{"compound": "Ba₂Sn₄Te₅S", "space_group": "P-3m1, #164", "method": "r2SCAN+rVV10", "theoretical density [g/cm3]": 5.82, "energy relative to competing phases [meV atom⁻¹]": 36, "E_coh [eV/atom]": 3.74}
{"compound": "NaAl₃O₆H₂", "space_group": "R-3m, #166", "method": "r2SCAN meta-GGA", "theoretical density [g/cm3]": 3.41, "energy relative to competing phases [meV atom⁻¹]": 32, "E_coh [eV/atom]": 5.37}